First-principles data

Task: estimate the r2SCAN+rVV10 result for Pd2BeI (P4/nmm, No. 129).
Answer: density ρ 7.75 g/cm³, formation energy with respect to competing phases 71 meV atom⁻¹, cohesive energy per atom 3.94 eV atom⁻¹ and DOS at the Fermi level 0.59 per eV per atom

Task: estimate the DFT (PBE) result for GaPO4 (Imma).
Answer: density ρ 4.55 g/cm³, formation energy with respect to competing phases 188 meV atom⁻¹ and cohesive energy per atom 5.02 eV atom⁻¹
As measured, GaPO4 (P3121) has a density of 3570 kg/m³.

Task: estimate the r2SCAN+D4 result for LuO(OH) (Pmn21).
Answer: density ρ 8.00 g/cm³ and formation energy with respect to competing phases 30 meV atom⁻¹

Q: What does r2SCAN meta-GGA give for Mg3Nb6O11 (P-3m1, No. 164)?
A: The density ρ is 5.66 g/cm³, the formation energy with respect to competing phases is -18 meV atom⁻¹ and the cohesive energy per atom is 6.43 eV atom⁻¹.

Task: estimate the r2SCAN+U result for K2Al2V2O9 (P-3m1, No. 164).
Answer: density ρ 2.63 g/cm³ and formation energy with respect to competing phases 85 meV atom⁻¹

Task: estimate the r2SCAN+rVV10 result for TlLuSe2 (P63/mmc, No. 194).
Answer: density ρ 8.10 g/cm³, formation energy with respect to competing phases -73 meV atom⁻¹ and cohesive energy per atom 4.61 eV atom⁻¹

Task: estimate the r2SCAN meta-GGA result for CeRuCu (Pnma, No. 62).
Answer: density ρ 9.45 g/cm³, cohesive energy per atom 4.95 eV atom⁻¹ and DOS at the Fermi level 0.541 per eV per atom

Task: estimate the r2SCAN meta-GGA result for Pd3Sn7Sb2 (P3m1, No. 156) (spin-restricted).
Answer: density ρ 7.86 g/cm³, cohesive energy per atom 3.57 eV atom⁻¹ and DOS at the Fermi level 0.39 per eV per atom

Q: What does r2SCAN meta-GGA give for ZrTi2Be2B2 (Cmmm)?
A: The density ρ is 4.56 g/cm³, the formation energy with respect to competing phases is 7 meV atom⁻¹, the cohesive energy per atom is 5.60 eV atom⁻¹ and the DOS at the Fermi level is 0.33 per eV per atom.

Q: What does r2SCAN+D4 give for PBrCl2 (P-1, No. 2)?
A: The density ρ is 2.53 g/cm³ and the formation energy with respect to competing phases is 6 meV atom⁻¹.

Q: What does r2SCAN+U give for FeB3O6 (R-3c, No. 167)?
A: The density ρ is 2.78 g/cm³ and the formation energy with respect to competing phases is 66 meV atom⁻¹.

Q: What does r2SCAN+U+rVV10 give for CrVSCl3 (C2/c, No. 15)?
A: The density ρ is 3.44 g/cm³.

Q: What does r2SCAN meta-GGA give for Cs2PdHg (Fm-3m)?
A: The density ρ is 6.01 g/cm³, the cohesive energy per atom is 1.47 eV atom⁻¹ and the DOS at the Fermi level is 0.03 per eV per atom.

Q: What does r2SCAN meta-GGA give for FeF4 (I4/mmm, No. 139)?
A: The density ρ is 3.59 g/cm³ and the cohesive energy per atom is 3.81 eV atom⁻¹.

Task: estimate the r2SCAN meta-GGA result for MgTiPt2As2 (I-42d, No. 122).
Answer: density ρ 9.36 g/cm³, cohesive energy per atom 4.78 eV atom⁻¹ and DOS at the Fermi level 0.02 per eV per atom

Q: What does DFT (PBE) give for BaRhPt (P4122, No. 91)?
A: The density ρ is 11.46 g/cm³, the formation energy with respect to competing phases is 38 meV atom⁻¹, the cohesive energy per atom is 4.88 eV atom⁻¹ and the DOS at the Fermi level is 0.48 per eV per atom.

Task: estimate the r2SCAN meta-GGA result for LuReB4 (Cmmm, No. 65).
Answer: density ρ 11.18 g/cm³, formation energy with respect to competing phases 37 meV atom⁻¹, cohesive energy per atom 6.74 eV atom⁻¹ and DOS at the Fermi level 0.30 per eV per atom

Q: What does r2SCAN meta-GGA give for MnSc2CrO7 (C2/m, No. 12)?
A: The density ρ is 4.63 g/cm³, the formation energy with respect to competing phases is 41 meV atom⁻¹ and the cohesive energy per atom is 6.02 eV atom⁻¹.

Q: What does r2SCAN meta-GGA give for Ti2GaN (P63/mmc, No. 194)?
A: The density ρ is 5.78 g/cm³, the formation energy with respect to competing phases is -48 meV atom⁻¹, the cohesive energy per atom is 5.57 eV atom⁻¹ and the DOS at the Fermi level is 0.41 per eV per atom.
In experiments on Ti2GaN (P63/mmc), the density is 5.75 g/cm³ (theoretical density from lattice parameters).

Q: What does r2SCAN meta-GGA give for L12 Cu3Au (Pm-3m)?
A: The density ρ is 12.36 g/cm³, the formation energy with respect to competing phases is -14 meV atom⁻¹, the cohesive energy per atom is 3.82 eV atom⁻¹ and the DOS at the Fermi level is 0.26 per eV per atom.

Q: What does r2SCAN+U give for Ba2CoPtO6 (C2/m, No. 12)?
A: The density ρ is 7.17 g/cm³.

Task: estimate the r2SCAN meta-GGA result for KSi2N3 (Pbcn, No. 60).
Answer: density ρ 3.40 g/cm³, formation energy with respect to competing phases 20 meV atom⁻¹ and cohesive energy per atom 5.21 eV atom⁻¹

Task: estimate the r2SCAN meta-GGA result for Mn2CrO6 (C2/m, No. 12).
Answer: density ρ 4.89 g/cm³, formation energy with respect to competing phases 25 meV atom⁻¹ and cohesive energy per atom 5.04 eV atom⁻¹

Q: What does DFT (PBE) give for NaLiV2Cl6 (P312, No. 149)?
A: The density ρ is 2.58 g/cm³, the formation energy with respect to competing phases is 22 meV atom⁻¹ and the cohesive energy per atom is 3.66 eV atom⁻¹.